{"formula": "Cd3 Pb1 Se4", "sg": "Pm-3m", "xc": "PBE", "remark": "doubtful: the cell and its end members may not have kept one structure", "enthalpy of mixing ΔH_mix from the Fm-3m end members PbSe and CdSe [meV/atom]": 33.40}
{"formula": "In1 N6 Sc5", "sg": "C2/m", "xc": "MACE-MPA-0+D3(BJ) (machine-learned potential)", "lowest q = 0 optical phonon frequency ν_opt (minus sign if imaginary) [cm^-1]": 128.7}
{"formula": "LaIrGe3", "sg": "I4mm", "case": "(100) surface, 8.8 Å film", "xc": "PBEsol", "remark": "doubtful", "DOS near E_F (about ±0.2 eV) [states/eV per atom]": 0.449}
{"formula": "Ga1 In1 O3", "sg": "R32", "xc": "PBEsol", "formation energy per atom [eV per atom]": -1.73}
{"formula": "Al3 As2 Ga2 In1 P4", "sg": "Cm", "xc": "PBEsol", "volume [Å³/atom]": 21.9}
{"formula": "Ag1 Au2 Sn1", "sg": "P-6m2", "xc": "LDA", "lowest q = 0 optical phonon frequency ν_opt (minus sign if imaginary) [cm^-1]": 81.24}
{"formula": "Hf1 N6 Ti3 Zr2", "sg": "P3m1", "xc": "r²SCAN", "DOS near E_F (about ±0.4 eV) [states/eV per atom]": 0.368}
{"formula": "As1 Bi1 Si1 Zn1", "sg": "R3m", "case": "P_As defect, 1 in 7", "xc": "PET-MAD-S 1.6 (machine-learned potential)", "substitution energy E_sub [eV]": -0.12}
{"formula": "LiSiNO", "sg": "Pca21", "case": "(100) surface, 7.9 Å film", "xc": "HSE06@PBE", "conduction band minimum below the vacuum level [eV]": 2.04}
{"formula": "Co4 Cr1 Ti1", "sg": "F-43m", "case": "Ti_Co (q = 0) defect, 24-atom cell", "xc": "PBE", "remark": "doubtful", "net spin magnetization integrated over the cell [μ_B]": 25.29}
{"formula": "ilmenite-type MgGeO3", "sg": "R-3", "xc": "RPBE", "formation energy per atom [eV per atom]": -1.95, "observed": "MgGeO3 (phase not stated): formation enthalpy = -1208.3 kJ/mol, or -2.5046 eV/atom (298 K)"}
{"formula": "Hf4TiN5", "sg": "I4/mmm", "xc": "r²SCAN", "DOS near E_F (about ±0.4 eV) [states/eV per atom]": 0.332}